Calculated properties

alpha-quartz SiO2(0001) (space group P3221, #154), thickness t = 9.1 Å | DFT-LDA | E_vac − E_VBM: 8.62 eV [experiment: SiO2 (amorphous): ionisation energy = 9.4 eV]
L12 Pt3Mn(111), thickness t = 6.7 Å | DFT-LDA | surface energy γ: 2.21 J m-2
Au, H_i⁰ center, 27-atom host supercell | GGA-PBE (remark: doubtful) | DOS near E_F (about ±0.4 eV): 0.284 states/eV per atom
D019 GaTi3 | HSE | theoretical gap between the highest occupied and lowest unoccupied levels: 0.000 eV
W3Hf3C2N4 (space group P321, #150) | DFT-LDA | mass density: 15.09 g/cm^3 | average nearest-neighbor distance: 2.185 Å | lattice constant a: 5.078 Å | c: 5.752 Å | mean nearest-neighbour (NN) distance of nitrogen for a coordination number of 6: 2.223 Å | mean nearest-neighbour (NN) distance of carbon for a coordination number of 6: 2.223 Å
Cs (space group Fm-3m, #225) | GGA-PBEsol | DOS near E_F (about ±0.2 eV): 1.227 states/eV per atom | mean Fermi speed: 5.501 10⁵ m/s
GeSi5 (space group P-3m1, #164), Ge_Si⁰ center (site 1 of 5), 48-atom host supercell | GGA-PBE | average outward movement of the atoms coordinating the defect site: 0.038 Å | maximum atomic displacement in the host lattice: 0.046 Å
SnTeSe, sheet | revPBE (remark: doubtful) | E_vac − E_VBM: 5.47 eV
ZnSnBr6 (space group R3) | PET-OMAD-S+D3(BJ) (machine-learned potential) (remark: without LO-TO splitting) | highest Γ-point phonon frequency: 224 1/cm
GaInSSe (space group R3m, #160) | HSE06@PBE | theoretical widest band gap in the vicinity of the Fermi level: 1.212 eV | theoretical gap between the highest occupied and lowest unoccupied levels: 1.212 eV
InN(11-20), thickness t = 5.4 Å | GGA-PBE | surface energy γ: 1.31 J m-2
1T-SnSSe, sheet, N = 3 layers | PBE+D3 | electron effective mass: 0.35 m₀
InGa3PAs3 (space group Pm), S substituting for As (next to 2 Ga and 2 In), 1 in 12 | MACE-MPA-0 (machine-learned potential) | substitution energy E_sub: -0.45 eV
WVN2(100) (space group Imm2, #44), thickness t = 7.0 Å | PET-OMat-S (machine-learned potential) | surface energy γ: 2.62 J m-2
beta-TiCl3, Zr_Ti center, with 25% zirconium | GGA-PBE (remark: doubtful) | DOS near E_F (about ±0.4 eV): 0.449 states/eV per atom
InScYN3(11-20) (space group P3m1, #156), thickness t = 6.7 Å | revPBE (remark: doubtful: it includes the strain energy of another functional's geometry) | surface energy γ: 1.77 J m-2
corundum V2O3 (space group R-3c, #167) | GGA-PBEsol | DOS near E_F (about ±0.4 eV): 0.510 states/eV per atom | near-E_F spin polarization: 23.62 % | largest on-site spin moment: 0.803 Bohr magnetons [experiment: ordered moment = 1.2 μB (for V)]
Au3Cu3Ni2 (space group P2/m, #10) | r²SCAN | E_f: 0.04 eV per atom
MoZrS4 (space group Pmma, #51) | PBE+D3(BJ) | lattice constant a: 11.82 Å | lattice constant b: 3.312 Å | c: 5.860 Å | mass density: 4.566 g/cm^3 | average nearest-neighbor distance: 2.444 Å | average spacing between neighboring layers: 5.910 Å
IrLaSi3(100) (space group I4mm, #107), thickness t = 4.3 Å | GGA-PBEsol | average nearest-neighbor distance: 2.524 Å | film thickness (nucleus to nucleus): 2.369 Å | min. internuclear distance: 2.376 Å
L21 InAu2Lu, Sc_Lu center, with 12.5% scandium | GGA-PBE | lattice constant a: 6.915 Å | mean distance between the dopant and its 8 nearest neighbours: 2.921 Å | volume change per atom: -0.792 %
Cr2ZnO4 (space group I41/amd, #141), N_O center, 1 out of 16 | r2SCAN+rVV10 | cell spin magnetic moment: 1 Bohr magnetons | largest on-site spin moment: 2.404 Bohr magnetons
SnSb2Te4 (space group R-3m, #166) | HSE | theoretical smallest direct gap: 0.475 eV
Sn (space group Fm-3m), (110) surface, 3.4 Å film | BLYP (remark: doubtful) | DOS near E_F (about ±0.2 eV): 0.663 states/eV per atom
Sn2AuLi (space group P-3m1, #164) | GGA-PBEsol | lattice constant a: 4.343 Å | c: 5.328 Å | mass density: 8.419 g/cm^3 | average nearest-neighbor distance: 2.722 Å | min. internuclear distance: 2.664 Å
W2Ti(11-20) (space group P-3m1, #164), thickness t = 8.9 Å | GGA-PBE | work function φ: 4.63 eV
RuMo(11-20) (space group P-6m2, #187), thickness t = 8.2 Å | GGA-PBEsol | DOS near E_F (about ±0.2 eV): 0.968 states/eV per atom
AlCl3 (space group C2/m), sheet, 1 layer | PBE+D3(BJ) | E_f: -1.62 eV per atom
Bi3Sb3Se4Te5 (space group Cm, #8) | PBE+D3(BJ) | volume per atom: 30.3 Å³ per atom
SnMg4Si3N8 (space group R3m, #160) | GGA-PBE (remark: doubtful) | ε_s: 10.8
ZrGe2Si3N8 (space group R-3m, #166) | GGA-PBEsol | electron effective mass: 0.28 m₀
MoWTa(010) (space group Fmm2, #42), thickness t = 6.9 Å | GGA-PBE | average nearest-neighbor distance: 2.734 Å | film thickness (nucleus to nucleus): 4.685 Å | min. internuclear distance: 2.704 Å